Computed values

1. SiO₂(101) (α-cristobalite) with a surface Cl density of 4.9 nm⁻², one impact of a neutral 25 eV Ar atom, normal incidence, impact parameter 1.52 Å to Cl (1.5 Å above the top) and 1.48 Å to Si (0.5 Å below the top), slab at 0 K, at the instant of peak force on the projectile: RPBE on r2SCAN geometries (remark: not checked against measurements; one trajectory, not a mean) potential energy with respect to the substrate at rest and the projectile at infinite separation 7.31 eV
2. β-Si₃N₄(0001) carrying 6.0 Si–H/nm² and 6.0 NH/nm², one impact of a neutral 25 eV Ar atom, normal incidence, impact parameter 0.10 Å to H (0.6 Å above the top) and 0.53 Å to N (0.2 Å below the top), slab at 0 K, at the instant of peak force on the projectile: PBEsol on r2SCAN geometries (remark: not checked against measurements; one trajectory, not a mean) potential energy with respect to the substrate at rest and the projectile at infinite separation 9.80 eV